{"formula": "I₃LiY₂", "sg": "I4/mmm", "xc": "r2SCAN+rVV10", "theoretical density [g cm⁻³]": 5.02, "ΔE vs. competing phases [meV per atom]": 71, "cohesive energy per atom [eV atom⁻¹]": 3.58}
{"formula": "Ca₂O₁₆RbTh₂Ti₄V", "sg": "P1̄", "xc": "r2SCAN", "theoretical density [g cm⁻³]": 5.64, "ΔE vs. competing phases [meV per atom]": 42, "cohesive energy per atom [eV atom⁻¹]": 6.70}
{"formula": "Ba₃Br₂Fe₂O₅", "sg": "I2₁3", "xc": "r2SCAN+U+rVV10", "theoretical density [g cm⁻³]": 5.00, "ΔE vs. competing phases [meV per atom]": -22}
{"formula": "orthorhombic Gd₂O₅Ti", "xc": "r2SCAN", "theoretical density [g cm⁻³]": 6.60, "ΔE vs. competing phases [meV per atom]": -33, "cohesive energy per atom [eV atom⁻¹]": 7.03}
{"formula": "Al₄GaS₄Se₄", "sg": "F4̄3m", "xc": "r2SCAN+rVV10", "theoretical density [g cm⁻³]": 3.86, "ΔE vs. competing phases [meV per atom]": 97, "cohesive energy per atom [eV atom⁻¹]": 4.10, "DOS at the Fermi level [per eV per atom]": 0.60}
{"formula": "NaOH·H₂O", "sg": "P2₁/c", "xc": "r2SCAN+rVV10", "theoretical density [g cm⁻³]": 1.79, "ΔE vs. competing phases [meV per atom]": 8, "cohesive energy per atom [eV atom⁻¹]": 3.60, "measured": "NaOH(H2O) (Pbca): density 1710 kg/m³"}
{"formula": "B₂Fe₂Pt", "sg": "Cmmm", "xc": "r2SCAN", "theoretical density [g cm⁻³]": 11.01, "ΔE vs. competing phases [meV per atom]": 55, "cohesive energy per atom [eV atom⁻¹]": 5.69, "DOS at the Fermi level [per eV per atom]": 0.46}
{"formula": "AlNb", "sg": "Cmmm", "xc": "r2SCAN", "theoretical density [g cm⁻³]": 5.97, "ΔE vs. competing phases [meV per atom]": 49, "cohesive energy per atom [eV atom⁻¹]": 5.36, "DOS at the Fermi level [per eV per atom]": 0.41}
{"formula": "ReW₃Zr₂", "sg": "R3̄m", "xc": "LDA", "theoretical density [g cm⁻³]": 14.53, "ΔE vs. competing phases [meV per atom]": -16, "DOS at the Fermi level [per eV per atom]": 0.45}
{"formula": "S₃ScY", "sg": "R3c", "xc": "r2SCAN", "theoretical density [g cm⁻³]": 3.31, "ΔE vs. competing phases [meV per atom]": 41, "cohesive energy per atom [eV atom⁻¹]": 5.66, "measured": "S3ScY (orthorhombic, Pna21): density 3.63 g/cm³ (single crystal, X-ray density)"}
{"formula": "C₃Hf₂Ti₂", "sg": "C2/m", "xc": "r2SCAN", "theoretical density [g cm⁻³]": 9.03, "ΔE vs. competing phases [meV per atom]": 65, "cohesive energy per atom [eV atom⁻¹]": 7.33, "DOS at the Fermi level [per eV per atom]": 0.33}
{"formula": "ReTa", "sg": "Pm3̄m", "xc": "r2SCAN", "theoretical density [g cm⁻³]": 18.84, "ΔE vs. competing phases [meV per atom]": -107, "cohesive energy per atom [eV atom⁻¹]": 8.26, "DOS at the Fermi level [per eV per atom]": 0.21}
{"formula": "YNi11Si", "sg": "C2/m", "xc": "r2SCAN", "theoretical density [g cm⁻³]": 8.25, "ΔE vs. competing phases [meV per atom]": 42, "cohesive energy per atom [eV atom⁻¹]": 4.85, "DOS at the Fermi level [per eV per atom]": 1.04}
{"formula": "SiS2", "sg": "C2/c", "xc": "r2SCAN+rVV10", "theoretical density [g cm⁻³]": 2.20, "cohesive energy per atom [eV atom⁻¹]": 4.41, "measured": "SiS2 (Ibam): cohesive energy 4.21 eV per atom (heats of formation); SiS2 (orthorhombic, Ibam): density 2.02 g/cm³"}
{"formula": "B₈HfIn₅O₂₄PbSc", "sg": "R3", "xc": "r2SCAN", "theoretical density [g cm⁻³]": 5.59, "ΔE vs. competing phases [meV per atom]": 13, "cohesive energy per atom [eV atom⁻¹]": 6.08}
{"formula": "ScSi₂Y₂", "sg": "Pnma", "xc": "r2SCAN", "theoretical density [g cm⁻³]": 3.85, "ΔE vs. competing phases [meV per atom]": 109, "cohesive energy per atom [eV atom⁻¹]": 5.04, "DOS at the Fermi level [per eV per atom]": 0.40}
{"formula": "AlGa₂InO₆", "sg": "C2/m", "xc": "PBEsol", "theoretical density [g cm⁻³]": 5.67, "ΔE vs. competing phases [meV per atom]": 42}
{"formula": "Ge₂Sr₅Te₂", "sg": "Cmce", "xc": "r2SCAN", "theoretical density [g cm⁻³]": 4.66, "ΔE vs. competing phases [meV per atom]": -18, "cohesive energy per atom [eV atom⁻¹]": 3.67}
{"formula": "strontium orthovanadate", "sg": "R3̄c", "xc": "r2SCAN", "theoretical density [g cm⁻³]": 4.47, "ΔE vs. competing phases [meV per atom]": -36, "cohesive energy per atom [eV atom⁻¹]": 6.01}
{"formula": "SiW₂", "sg": "Fddd", "xc": "r2SCAN", "theoretical density [g cm⁻³]": 15.18, "ΔE vs. competing phases [meV per atom]": 1, "DOS at the Fermi level [per eV per atom]": 0.39}
{"formula": "La₂Pd₁₇Sr₅", "sg": "Cmm2", "xc": "r2SCAN", "theoretical density [g cm⁻³]": 8.84, "ΔE vs. competing phases [meV per atom]": 21, "cohesive energy per atom [eV atom⁻¹]": 4.28, "DOS at the Fermi level [per eV per atom]": 0.40}
{"formula": "B₁₂Si₃Ta₈", "sg": "P6̄2m", "xc": "r2SCAN", "theoretical density [g cm⁻³]": 10.81, "ΔE vs. competing phases [meV per atom]": 111, "cohesive energy per atom [eV atom⁻¹]": 7.20, "DOS at the Fermi level [per eV per atom]": 0.38}
{"formula": "FeB", "sg": "Cmcm", "xc": "r2SCAN", "theoretical density [g cm⁻³]": 6.87, "ΔE vs. competing phases [meV per atom]": -51, "cohesive energy per atom [eV atom⁻¹]": 5.69, "DOS at the Fermi level [per eV per atom]": 0.46, "measured": "FeB (Pnma): density 6.75 g/cm³"}
{"formula": "MgRu4Ga12", "sg": "Amm2", "xc": "r2SCAN", "theoretical density [g cm⁻³]": 7.36, "cohesive energy per atom [eV atom⁻¹]": 3.91, "DOS at the Fermi level [per eV per atom]": 0.055}
{"formula": "Ba2Ga2O5", "sg": "Imma", "xc": "r2SCAN", "theoretical density [g cm⁻³]": 6.31, "ΔE vs. competing phases [meV per atom]": 100, "cohesive energy per atom [eV atom⁻¹]": 5.13}
{"formula": "N₉Ta₇", "sg": "P321", "xc": "r2SCAN", "theoretical density [g cm⁻³]": 12.60, "ΔE vs. competing phases [meV per atom]": 221, "cohesive energy per atom [eV atom⁻¹]": 7.27, "DOS at the Fermi level [per eV per atom]": 0.21}
{"formula": "MnO₈Ti₃", "sg": "Cmmm", "xc": "r2SCAN+U", "theoretical density [g cm⁻³]": 4.45, "ΔE vs. competing phases [meV per atom]": 18}
{"formula": "AlOs₂Si", "sg": "Fm3̄m", "xc": "r2SCAN", "theoretical density [g cm⁻³]": 13.99, "ΔE vs. competing phases [meV per atom]": 21, "cohesive energy per atom [eV atom⁻¹]": 6.56, "DOS at the Fermi level [per eV per atom]": 0.44}
{"formula": "O₁₁SrTa₄", "sg": "P6₃22", "xc": "r2SCAN", "theoretical density [g cm⁻³]": 7.81, "ΔE vs. competing phases [meV per atom]": -15, "cohesive energy per atom [eV atom⁻¹]": 7.28}
{"formula": "FeGa₂Ge", "sg": "P4₂nm", "xc": "r2SCAN+rVV10", "theoretical density [g cm⁻³]": 7.25, "cohesive energy per atom [eV atom⁻¹]": 3.75}
{"formula": "Heusler AlAu₂Cu", "xc": "PBEsol", "theoretical density [g cm⁻³]": 13.51, "ΔE vs. competing phases [meV per atom]": -7, "DOS at the Fermi level [per eV per atom]": 0.26}
{"formula": "Bi₃O₅Rb", "sg": "Pc", "xc": "PBEsol", "theoretical density [g cm⁻³]": 7.75, "ΔE vs. competing phases [meV per atom]": 67}